Simulation summary

Within r²SCANh, Ca2MgMn2(CN2)5 (space group C2/m) is found to have a largest atomic moment of 4.26 μB, a magnetisation of 0.00 T and a lead of parallel spins over the best other order of -23 meV per magnetic atom.
CsMo3Se3 (space group P6_3/m) was studied in r²SCAN+rVV10, where its bulk modulus equals 37 GPa.
Within DFT-r2SCAN, a (0001)-oriented Ag4ScSn3Te8 surface (space group R-3m) is found to have a surface energy of 0.33 J/m².
a (001)-oriented Fe3Pd surface (space group P4/mmm) (slab: large) was studied in RPBE, where its adsorption energy of H by RPBE equals -0.25 eV, its adsorption energy of N by RPBE equals -1.17 eV and its adsorption energy of H less that of N by RPBE equals 0.92 eV.